formula & space group & method & result \\
\hline
Ti4CoIrAl4 & P-1 & PBEsol+SOC & D(E) averaged from about 0.4 eV below to about 0.4 eV above EF 0.846 states/eV per atom; largest on-site spin moment 0.541 Bohr magnetons; highest atom-resolved orbital moment mL in absolute value 0.028 Bohr magnetons \\
MoPt4 & I4/m & AM05 & D(E) averaged from about 0.4 eV below to about 0.4 eV above EF 0.912 states/eV per atom \\